Computed values

| Formula | Space group | Case | Functional | Density of states within about 0.4 eV of the Fermi energy [states/eV per atom] |
|---|---|---|---|---|
| Ge1 Ni1 Sr2 | R3m | Zn at the Ge position, substituted fraction x = 1/7 | BLYP | 0.769 |
| Al1 Cu4 Ti2 W1 | P21/m | - | HSE06 | 0.415 |
| B2 IrAl | Pm-3m | - | r2SCAN+rVV10 | 0.312 |
| In3 O2 Sr7 | P2/m | Zn at the In position (next to 2 In and 10 Sr), substituted fraction x = 1/6 | GGA-PBEsol | 0.503 |
| Sr2Zn5Sn3 | P4mm | - | GGA-PBEsol | 0.279 |
| Al2 C4 Nb1 Ti5 | P3m1 | - | MS0 | 0.310 |
| ordered Hf0.125Zr0.875N | P-6m2 | S at the N position (site 1 of 4), 12.5% S doping | MGGAC | 0.304 |
| ZrSi2 | C2/c | - | r²SCAN | 0.254 |